Computed values

- Mg2CdZn3S6 in P3m1, neutral S vacancy defect (site 2 of 6), 36-atom host supercell, chemical potentials taken from the elemental phases: SCAN (remark: doubtful: it includes the strain energy of another functional's geometry) ΔEf 4.16 eV